Relaxed structures from a DFT study of CH2CH2I adsorbed on Mo(110) precovered with 5.3 I per nm²

They can include metastable forms and reference structures, such as a clean host or a free molecule. Learned potentials proposed many of the starting structures, and made any amorphous part.

A slab (C2H4I7Mo64), relaxed in rev-vdW-DF2 with the first 32 atoms held:
77
Lattice="10.9074 0 0 -3.6358 10.2836 0 0 0 25" pbc="T T F"
Mo 0 0 6
Mo 2.727 0 6
Mo 5.454 0 6
Mo 8.181 0 6
Mo -0.909 2.571 6
Mo 1.818 2.571 6
Mo 4.545 2.571 6
Mo 7.272 2.571 6
Mo -1.818 5.142 6
Mo 0.909 5.142 6
Mo 3.636 5.142 6
Mo 6.363 5.142 6
Mo -2.727 7.713 6
Mo 0 7.713 6
Mo 2.727 7.713 6
Mo 5.454 7.713 6
Mo 0.909 1.285 8.226
Mo 3.636 1.285 8.226
Mo 6.363 1.285 8.226
Mo 9.089 1.285 8.226
Mo 0 3.856 8.226
Mo 2.727 3.856 8.226
Mo 5.454 3.856 8.226
Mo 8.181 3.856 8.226
Mo -0.909 6.427 8.226
Mo 1.818 6.427 8.226
Mo 4.545 6.427 8.226
Mo 7.272 6.427 8.226
Mo -1.818 8.998 8.226
Mo 0.909 8.998 8.226
Mo 3.636 8.998 8.226
Mo 6.363 8.998 8.226
Mo 2.73 0.01 10.43
Mo 1.811 2.564 10.441
Mo 7.28 2.576 10.449
Mo 6.349 5.133 10.44
Mo -1.821 5.162 10.432
Mo 2.734 7.713 10.436
Mo 7.276 10.264 10.418
Mo 8.185 0.003 10.485
Mo -0.908 2.57 10.469
Mo 4.546 2.571 10.473
Mo 0.911 5.147 10.497
Mo 3.633 5.152 10.487
Mo 0.001 7.691 10.481
Mo 5.456 7.721 10.481
Mo 8.181 7.709 10.464
Mo 1.818 10.281 10.459
Mo 0.935 1.248 12.621
Mo 9.151 1.214 12.575
Mo 3.597 1.317 12.576
Mo 5.484 3.829 12.586
Mo -0.069 3.88 12.561
Mo 8.156 3.881 12.629
Mo 7.322 6.383 12.556
Mo -1.859 9.037 12.559
Mo 0.962 9.026 12.609
Mo 3.602 8.971 12.615
Mo 6.367 1.302 12.732
Mo 2.724 3.819 12.718
Mo 1.747 6.449 12.678
Mo 4.486 6.429 12.661
Mo 6.335 8.983 12.719
Mo -0.835 6.452 12.79
H 1.6 5.575 14.716
C 0.726 6.276 14.722
I 8.035 2.314 14.931
I 1.029 2.741 14.946
I -2.548 7.561 14.903
I 4.673 0.425 14.956
I 4.419 4.692 14.983
H -0.104 5.595 15.001
I 4.742 8.655 15.122
H 1.895 7.852 15.656
C 0.954 7.307 15.77
H 0.123 7.997 15.938
I 1.202 6.359 17.782

A slab (C2H4I7Mo64), relaxed in rev-vdW-DF2 with the first 32 atoms held:
77
Lattice="10.9074 0 0 -3.6358 10.2836 0 0 0 25" pbc="T T F"
Mo 0 0 6
Mo 2.727 0 6
Mo 5.454 0 6
Mo 8.181 0 6
Mo -0.909 2.571 6
Mo 1.818 2.571 6
Mo 4.545 2.571 6
Mo 7.272 2.571 6
Mo -1.818 5.142 6
Mo 0.909 5.142 6
Mo 3.636 5.142 6
Mo 6.363 5.142 6
Mo -2.727 7.713 6
Mo 0 7.713 6
Mo 2.727 7.713 6
Mo 5.454 7.713 6
Mo 0.909 1.285 8.226
Mo 3.636 1.285 8.226
Mo 6.363 1.285 8.226
Mo 9.089 1.285 8.226
Mo 0 3.856 8.226
Mo 2.727 3.856 8.226
Mo 5.454 3.856 8.226
Mo 8.181 3.856 8.226
Mo -0.909 6.427 8.226
Mo 1.818 6.427 8.226
Mo 4.545 6.427 8.226
Mo 7.272 6.427 8.226
Mo -1.818 8.998 8.226
Mo 0.909 8.998 8.226
Mo 3.636 8.998 8.226
Mo 6.363 8.998 8.226
Mo 3.637 5.145 10.449
Mo 6.373 5.133 10.45
Mo -0.007 7.714 10.409
Mo 5.477 7.713 10.44
Mo 10.884 0.013 10.48
Mo -0.91 2.579 10.465
Mo 1.83 2.556 10.461
Mo 4.539 2.564 10.478
Mo 7.253 2.583 10.454
Mo -1.817 5.142 10.46
Mo 0.926 5.134 10.471
Mo 2.728 7.713 10.468
Mo 8.166 7.725 10.477
Mo -0.928 10.274 10.471
Mo 1.816 10.273 10.45
Mo 4.547 10.279 10.478
Mo 3.666 1.243 12.571
Mo 9.031 1.341 12.552
Mo 0.07 3.811 12.579
Mo 5.434 3.891 12.557
Mo -0.911 6.42 12.62
Mo 4.542 6.401 12.613
Mo 1.751 6.465 12.571
Mo 7.254 6.475 12.613
Mo -1.776 8.961 12.57
Mo 0.898 9.005 12.636
Mo 3.728 8.952 12.57
Mo 0.872 1.278 12.736
Mo 6.35 1.274 12.745
Mo 8.196 3.897 12.732
Mo 2.719 3.852 12.754
Mo 6.408 8.947 12.84
H 7.122 6.516 14.694
C 7.07 7.655 14.688
I 2.357 9.617 14.947
I 9.862 0.644 15.041
I 2.584 1.964 15.001
I 6.512 3.14 14.982
I -0.939 4.808 14.958
I 3.108 5.773 14.952
H -1.67 7.849 15
H 6.134 7.837 15.244
C -2.639 8.164 15.428
H -2.641 9.238 15.627
I -2.502 7.352 17.522

A slab (C2H4I7Mo64), relaxed in rev-vdW-DF2 with the first 32 atoms held:
77
Lattice="10.9074 0 0 -3.6358 10.2836 0 0 0 25" pbc="T T F"
Mo 0 0 6
Mo 2.727 0 6
Mo 5.454 0 6
Mo 8.181 0 6
Mo -0.909 2.571 6
Mo 1.818 2.571 6
Mo 4.545 2.571 6
Mo 7.272 2.571 6
Mo -1.818 5.142 6
Mo 0.909 5.142 6
Mo 3.636 5.142 6
Mo 6.363 5.142 6
Mo -2.727 7.713 6
Mo 0 7.713 6
Mo 2.727 7.713 6
Mo 5.454 7.713 6
Mo 0.909 1.285 8.226
Mo 3.636 1.285 8.226
Mo 6.363 1.285 8.226
Mo 9.089 1.285 8.226
Mo 0 3.856 8.226
Mo 2.727 3.856 8.226
Mo 5.454 3.856 8.226
Mo 8.181 3.856 8.226
Mo -0.909 6.427 8.226
Mo 1.818 6.427 8.226
Mo 4.545 6.427 8.226
Mo 7.272 6.427 8.226
Mo -1.818 8.998 8.226
Mo 0.909 8.998 8.226
Mo 3.636 8.998 8.226
Mo 6.363 8.998 8.226
Mo 1.826 2.55 10.419
Mo 4.562 2.58 10.435
Mo 3.64 5.138 10.444
Mo -0.012 7.727 10.432
Mo 5.477 7.711 10.436
Mo 0 0.017 10.494
Mo -0.904 2.58 10.478
Mo 7.258 2.576 10.464
Mo 0.908 5.143 10.474
Mo 6.375 5.13 10.456
Mo 9.086 5.146 10.47
Mo 2.708 7.717 10.469
Mo 8.155 7.707 10.459
Mo -0.91 10.279 10.457
Mo 1.814 10.274 10.48
Mo 4.555 10.278 10.464
Mo 3.603 1.343 12.538
Mo 9.031 1.307 12.549
Mo 0.1 3.777 12.584
Mo 2.74 3.847 12.628
Mo 5.448 3.869 12.572
Mo -0.927 6.447 12.642
Mo 4.504 6.381 12.581
Mo 1.744 6.481 12.597
Mo 7.238 6.454 12.627
Mo 3.728 8.949 12.558
Mo -1.765 8.953 12.572
Mo 6.375 1.272 12.719
Mo 8.185 3.89 12.734
Mo 0.934 9.001 12.74
Mo 0.875 1.265 12.762
Mo 6.389 8.92 12.84
H 6.617 6.345 14.604
C 6.684 7.481 14.695
I 2.735 0.133 14.871
I -0.96 4.798 14.939
I 3.079 5.488 14.925
I 9.97 0.704 15.038
I 6.489 3.078 15
I 2.666 9.468 15.029
H 5.673 7.717 15.075
H -2.168 7.481 15.447
C 7.722 7.771 15.729
H 7.705 8.796 16.108
I 7.373 6.593 17.599

A slab (C2H4I7Mo64), relaxed in rev-vdW-DF2 with the first 32 atoms held:
77
Lattice="10.9074 0 0 -3.6358 10.2836 0 0 0 25" pbc="T T F"
Mo 0 0 6
Mo 2.727 0 6
Mo 5.454 0 6
Mo 8.181 0 6
Mo -0.909 2.571 6
Mo 1.818 2.571 6
Mo 4.545 2.571 6
Mo 7.272 2.571 6
Mo -1.818 5.142 6
Mo 0.909 5.142 6
Mo 3.636 5.142 6
Mo 6.363 5.142 6
Mo -2.727 7.713 6
Mo 0 7.713 6
Mo 2.727 7.713 6
Mo 5.454 7.713 6
Mo 0.909 1.285 8.226
Mo 3.636 1.285 8.226
Mo 6.363 1.285 8.226
Mo 9.089 1.285 8.226
Mo 0 3.856 8.226
Mo 2.727 3.856 8.226
Mo 5.454 3.856 8.226
Mo 8.181 3.856 8.226
Mo -0.909 6.427 8.226
Mo 1.818 6.427 8.226
Mo 4.545 6.427 8.226
Mo 7.272 6.427 8.226
Mo -1.818 8.998 8.226
Mo 0.909 8.998 8.226
Mo 3.636 8.998 8.226
Mo 6.363 8.998 8.226
Mo 8.179 0.018 10.44
Mo 4.547 2.557 10.448
Mo 9.081 5.154 10.43
Mo 0.006 7.705 10.434
Mo -0.902 2.573 10.472
Mo 1.814 2.582 10.45
Mo 7.278 2.576 10.48
Mo 0.886 5.145 10.463
Mo 3.639 5.145 10.478
Mo 6.356 5.145 10.467
Mo -2.701 7.712 10.451
Mo 2.733 7.709 10.468
Mo 5.443 7.699 10.456
Mo -3.631 10.279 10.454
Mo -0.914 10.28 10.473
Mo 1.818 10.28 10.475
Mo 9.12 1.241 12.586
Mo 3.596 1.331 12.58
Mo -0.053 3.889 12.576
Mo 5.399 3.872 12.582
Mo 7.29 6.377 12.553
Mo 1.814 6.486 12.574
Mo -1.736 8.953 12.597
Mo 3.695 8.989 12.59
Mo 6.353 9.037 12.609
Mo 0.918 1.287 12.707
Mo 6.366 1.288 12.742
Mo 2.697 3.802 12.67
Mo 8.2 3.815 12.656
Mo -0.912 6.439 12.729
Mo 4.542 6.428 12.739
Mo 0.915 9.045 12.653
C 1.11 3.164 14.434
H 1.034 2.081 14.726
H 0.14 3.613 14.782
H 3.259 3.577 14.87
I 6.107 5.342 14.919
I 3.071 7.561 14.942
I 4.6 0.471 14.983
I 8.14 2.09 15.015
I -3.095 9.655 14.954
C 2.216 3.8 15.208
H 2.067 4.868 15.384
I -0.804 6.337 15.438
I 2.383 3.007 17.322

A slab (C2H4I7Mo64), relaxed in rev-vdW-DF2 with the first 32 atoms held:
77
Lattice="10.9074 0 0 -3.6358 10.2836 0 0 0 25" pbc="T T F"
Mo 0 0 6
Mo 2.727 0 6
Mo 5.454 0 6
Mo 8.181 0 6
Mo -0.909 2.571 6
Mo 1.818 2.571 6
Mo 4.545 2.571 6
Mo 7.272 2.571 6
Mo -1.818 5.142 6
Mo 0.909 5.142 6
Mo 3.636 5.142 6
Mo 6.363 5.142 6
Mo -2.727 7.713 6
Mo 0 7.713 6
Mo 2.727 7.713 6
Mo 5.454 7.713 6
Mo 0.909 1.285 8.226
Mo 3.636 1.285 8.226
Mo 6.363 1.285 8.226
Mo 9.089 1.285 8.226
Mo 0 3.856 8.226
Mo 2.727 3.856 8.226
Mo 5.454 3.856 8.226
Mo 8.181 3.856 8.226
Mo -0.909 6.427 8.226
Mo 1.818 6.427 8.226
Mo 4.545 6.427 8.226
Mo 7.272 6.427 8.226
Mo -1.818 8.998 8.226
Mo 0.909 8.998 8.226
Mo 3.636 8.998 8.226
Mo 6.363 8.998 8.226
Mo 7.26 2.544 10.434
Mo 0.013 7.733 10.44
Mo -0.928 10.275 10.446
Mo 7.27 10.28 10.425
Mo 5.463 0.005 10.473
Mo 8.177 0.003 10.477
Mo -0.889 2.579 10.462
Mo 1.804 2.574 10.461
Mo 4.544 2.561 10.457
Mo -1.808 5.141 10.454
Mo 0.913 5.142 10.46
Mo 3.632 5.139 10.467
Mo 6.368 5.169 10.452
Mo 2.728 7.702 10.456
Mo 5.462 7.706 10.486
Mo 8.171 7.705 10.468
Mo -0.858 6.401 12.544
Mo 9.072 1.247 12.588
Mo 0.934 1.27 12.634
Mo 3.639 1.324 12.57
Mo 5.494 3.837 12.564
Mo 8.162 3.834 12.552
Mo 2.706 3.917 12.616
Mo 1.83 6.454 12.64
Mo 0.943 8.947 12.639
Mo 6.421 8.951 12.623
Mo -1.86 9.07 12.626
Mo 3.569 9.051 12.622
Mo 6.35 1.302 12.743
Mo -0.016 3.828 12.722
Mo 4.551 6.425 12.7
Mo 7.3 6.389 12.706
C 2.899 5.62 14.459
H 2.722 4.526 14.678
H 3.991 5.736 14.694
I 4.792 2.486 14.929
I 9.068 5.117 14.873
I 7.818 0.333 14.979
I 6.131 7.453 15.041
I -0.508 9.07 15.074
I 0.669 2.342 15.161
H 1.042 6.282 15.439
C 2.13 6.392 15.489
H 2.413 7.447 15.546
I 2.571 5.651 17.573

A slab (I6Mo64), relaxed in rev-vdW-DF2 with the first 32 atoms held:
70
Lattice="10.9074 0 0 -3.6358 10.2836 0 0 0 25" pbc="T T F"
Mo 0 0 6
Mo 2.727 0 6
Mo 5.454 0 6
Mo 8.181 0 6
Mo -0.909 2.571 6
Mo 1.818 2.571 6
Mo 4.545 2.571 6
Mo 7.272 2.571 6
Mo -1.818 5.142 6
Mo 0.909 5.142 6
Mo 3.636 5.142 6
Mo 6.363 5.142 6
Mo -2.727 7.713 6
Mo 0 7.713 6
Mo 2.727 7.713 6
Mo 5.454 7.713 6
Mo 0.909 1.285 8.226
Mo 3.636 1.285 8.226
Mo 6.363 1.285 8.226
Mo 9.089 1.285 8.226
Mo 0 3.856 8.226
Mo 2.727 3.856 8.226
Mo 5.454 3.856 8.226
Mo 8.181 3.856 8.226
Mo -0.909 6.427 8.226
Mo 1.818 6.427 8.226
Mo 4.545 6.427 8.226
Mo 7.272 6.427 8.226
Mo -1.818 8.998 8.226
Mo 0.909 8.998 8.226
Mo 3.636 8.998 8.226
Mo 6.363 8.998 8.226
Mo -1.818 5.16 10.439
Mo -0.005 7.701 10.449
Mo -3.623 10.279 10.417
Mo 2.723 0.006 10.45
Mo 8.173 0.006 10.479
Mo -0.905 2.572 10.469
Mo 1.813 2.565 10.46
Mo 4.543 2.568 10.486
Mo 7.274 2.577 10.453
Mo 0.926 5.139 10.476
Mo 3.653 5.13 10.473
Mo 6.349 5.144 10.455
Mo 2.73 7.699 10.466
Mo 5.454 7.719 10.467
Mo 8.174 7.72 10.469
Mo 1.808 10.283 10.456
Mo 9.148 1.234 12.569
Mo 0.944 1.252 12.643
Mo 3.596 1.301 12.601
Mo 5.485 3.843 12.592
Mo -0.058 3.925 12.606
Mo 8.169 3.87 12.624
Mo -0.836 6.397 12.645
Mo 7.307 6.417 12.599
Mo 1.796 6.464 12.598
Mo -1.893 9.021 12.603
Mo 0.945 8.968 12.613
Mo 3.587 9.004 12.615
Mo 6.336 9 12.645
Mo 6.358 1.278 12.733
Mo 2.719 3.854 12.729
Mo 4.558 6.446 12.712
I 7.99 2.279 14.928
I -2.14 7.312 14.938
I 4.669 0.255 14.966
I 0.99 2.835 14.966
I 4.376 4.64 14.992
I 4.876 8.463 15.02
